DFT results

Crystal, System, Theory, Hirshfeld (stockholder) charge of each CH₂ group [e], Lowest CH₃ group spin population (Hirshfeld), max Hirshfeld ρ_spin on one CH₃ group, Lowest Hirshfeld spin population on one C atom that bears no H, Highest Hirshfeld spin population on one C atom that bears no H, Lowest CH group spin population (Hirshfeld)
gaseous α-terpinene⁺, "doublet, cation of: 1-isopropyl-4-methyl-1,3-cyclohexadiene", ωB97X-D3(BJ), 0.12, 0.01, 0.06, 0.25, 0.26, 0.02